Computed values

1. LaSc2Ni (P4/mmm), (110) surface, 4.6 Å film: PBEsol electron work function 3.16 eV
2. ScBi2SbTe6 (Pm), sheet, 1 layer: LDA (remark: doubtful) m$_e$* 0.17 m₀
3. VNbO4 (C2/m): PBEsol lowest ω$_{opt}$(Γ) (< 0 if imaginary) 91.94 cm-1
4. BiPd$_6$La (P4/mmm), neutral interstitial Pd ($\mathrm{Pd_{i}}$), 32-atom cell: LAK electronic density of states near the Fermi level (within about 0.4 eV) 0.380 states/eV per atom
5. AlPd$_2$ScSr (I$\bar{4}$m2), substitutional Sn on the Al site ($\mathrm{Sn_{Al}}$), 1 in 5: PBEsol substitution energy -0.21 eV
6. Pb$_2$Pu (I4$_1$/amd): PBEsol lattice parameter a 4.704 Å, c 29.32 Å
7. MoTa$_7$ (I4/mmm): PBEsol (remark: without LO-TO splitting) ω$_{max}$(Γ) 196 cm-1
8. CrSi2 (Fddd), neutral Si-on-Cr antisite, 36-atom cell: HSE06 calculated largest spacing between adjacent energy levels near the Fermi level 0.282 eV, calculated HOMO-LUMO gap 0.282 eV; vs lab value: undoped CrSi2 (P6222): band gap = 0.3 eV (approximate)